Computed values

(11-20) rhombohedral F6RuTl surface (space group No. 166), 3.9-Å-thick slab; r2SCAN+SOC; net magnetization: 0.37 μ_B/atom
IrRh2Co5 (space group I4/mmm); BEEF-vdW; net magnetization: 1.25 μ_B/atom
monoclinic CsS2V (space group No. 15); HSE; net magnetization: 0.00 μ_B/atom
Al3Cr, (0001) film, approximately 9 Å thick, with Ga on the outermost Al sites; r²SCAN; net magnetization: 0.79 μ_B/atom
(001) cubic MgS8V4 surface (space group No. 216), 14.6-Å-thick slab; GGA-PBEsol; net magnetization: 0.45 μ_B/atom
HfNbMnCo (space group F-43m), (110) surface, 4.3 Å film; r²SCAN; net magnetization: 0.65 μ_B/atom
tetragonal Co4Fe3 (space group No. 139); GGA-PBEsol; net magnetization: 2.11 μ_B/atom
hexagonal FePt2 (space group No. 189); r2SCAN+rVV10; net magnetization: 1.33 μ_B/atom